In4CuMg (space group I4/mcm, No. 140), Au_{Cu} defect, 1 in 4 by SCAN+rVV10 → DOS near E_F (about ±0.4 eV) 0.276 states/eV per atom
Ni3Sr2 (space group Immm, No. 71), (100) surface plane, 6.3 Å film by LDA (remark: doubtful: it includes the strain energy of another functional's geometry) → surface energy 1.10 J/m2
Na2Ta2SeS3 (space group P3m1) by PET-OMAD-S (machine-learned potential) → atomic volume 18.0 Å³ per atom
BiBaO3 (space group R3, No. 146), Pb_{Bi} defect (site 2 of 2), 1 in 8 by PBEsol → total spin moment per cell 1 μB, largest on-site spin moment 0.068 μB
BiInRh (space group F-43m, No. 216), Cu_{Rh} defect, 1 in 8 by LDA → DOS near E_F (about ±0.4 eV) 0.445 states/eV per atom
AlCu3Ti4 (space group P4mm, No. 99), Hf_{Ti} defect (site 2 of 4), 1 in 16 by PBEsol → DOS near E_F (about ±0.4 eV) 0.580 states/eV per atom
Hg3Cd3S4Se2 (space group P3m1, No. 156), V_{Se}⁰ defect (next to 4 Hg), 36-atom cell by r²SCANh → calculated highest occupied to lowest unoccupied eigenvalue gap 1.388 eV
Ga6Ti10C (space group P-31m, No. 162), Zn_{Ga} defect, 1 in 18 by PBEsol → DOS near E_F (about ±0.4 eV) 0.945 states/eV per atom